Ag2CuPTe4 (#82), palladium substituting for silver (Pd_Ag) (site 2 of 2), on 1 of 8 sublattice sites by r2SCAN meta-GGA → energy of substitution 0.1 eV
hafnium nickel silicide (HfNi2Si2) (#139), manganese substituting for nickel (Mn_Ni), on 1 of 10 sublattice sites by DFT (PBEsol) → energy of substitution 0.7 eV
Zr6VSb2 (P31m), Si substituting for Sb, 1 in 6 by r2SCAN+rVV10 → energy of substitution 0.3 eV
Y2VPO8 (#119), nitrogen substituting for oxygen (N_O) (next to 1 P), on 1 of 24 sublattice sites by r2SCAN+D3(BJ)-ATM → energy of substitution 5.2 eV
MgNbIrNi intermetallic (#216), cobalt substituting for iridium (Co_Ir), on 1 of 8 sublattice sites by HSE06 hybrid DFT → energy of substitution 2.1 eV
Hf2V3Pt (R-3m), Zn substituting for Pt, 1 in 4 by r2SCAN+rVV10 → energy of substitution 2.5 eV
lithium tin bismuth selenide (LiSn2BiSe4) (#10), zinc substituting for bismuth (Zn_Bi), on 1 of 4 sublattice sites by HSE06 hybrid DFT (remark: doubtful) → energy of substitution -0.2 eV
Cu2HgGeS2Se2 (#42), indium substituting for mercury (In_Hg), on 1 of 4 sublattice sites by DFT (PBEsol) → energy of substitution -0.1 eV
CaYRhPd intermetallic (#216), lithium substituting for palladium (Li_Pd), on 1 of 8 sublattice sites by MACE-MPA-0 (machine-learned potential) → energy of substitution 1.3 eV
Ga6AlP6As (#160), mercury substituting for gallium (Hg_Ga) (site 3 of 6), on 1 of 18 sublattice sites by r2SCAN+D4+SOC (remark: doubtful: it includes the strain energy of another functional's geometry) → energy of substitution 1.9 eV
CuSO3 (#12), selenium substituting for oxygen (Se_O) (2-fold site), on 1 of 18 sublattice sites by rVV10 → energy of substitution 2.5 eV
ZrTaIr2 intermetallic (#123), gold substituting for iridium (Au_Ir), on 1 of 16 sublattice sites by HSE06 hybrid DFT (remark: doubtful: this method may have relaxed the cell to another structure than the given one) → energy of substitution 1.4 eV